{"compound": "Cu2GeS3", "space_group": "Imm2, orthorhombic", "system": "bismuth at the germanium position, 1/5 substitution", "method": "DFT-PBEsol", "substitutional energy [eV]": 0.74}
{"compound": "andalusite (Al2SiO5)", "system": "carbon at the oxygen position (site 4 of 4), 1/20 substitution", "method": "hybrid DFT (HSE06)", "substitutional energy [eV]": 9.03}
{"compound": "ordered In0.875Ga0.125As0.5Sb0.5", "space_group": "Pm, monoclinic", "system": "tellurium at the arsenic position (site 4 of 4), 1/8 substitution", "method": "hybrid DFT (HSE06)", "remark": "doubtful: it includes the strain energy of another functional's geometry", "substitutional energy [eV]": 0.24}
{"compound": "chalcopyrite AgGaS2", "space_group": "I-42d, tetragonal", "system": "mercury at the silver position, 1/8 substitution", "method": "DFT (r2SCAN)", "substitutional energy [eV]": 1.40}
{"compound": "ZnInAsSe", "space_group": "R3m", "system": "Ga substituting for Zn, 1 in 7", "method": "DFT (r2SCAN)", "substitutional energy [eV]": 1.23}
{"compound": "ordered Cd0.875Hg0.125S0.75Te0.25", "space_group": "P3m1, trigonal", "system": "phosphorus at the sulfur position (site 1 of 6), 1/18 substitution", "method": "SevenNet-0+D3(BJ) (machine-learned potential)", "substitutional energy [eV]": 1.84}
{"compound": "CsPbCO3F", "space_group": "P-6m2, hexagonal", "system": "silicon at the carbon position, 1/6 substitution", "method": "hybrid DFT (HSE06)", "remark": "doubtful: the cell's symmetry or starting geometry may have kept it from a lower structure", "substitutional energy [eV]": -1.45}
{"compound": "MgZn6Se5Te2", "space_group": "R3m", "system": "Au substituting for Zn (site 2 of 6), 1 in 18", "method": "PBEsol+D3", "remark": "doubtful: it includes the strain energy of another functional's geometry", "substitutional energy [eV]": 1.44}